Computed values

compound  symmetry  system  theory  ⟨d(Be–As)⟩ (defect Be, 4 neighbors, 64-site cell, 1 k-point) [Å]  ⟨d(Si–As)⟩ (defect Si, 4 neighbors, 64-site cell, 1 k-point) [Å]
zinc-blende GaAs  F-43m  Be on Ga's site next to Si on Ga's site, charge 0, Cs symmetry  PBEsol at r2SCAN's lattice  2.290  2.410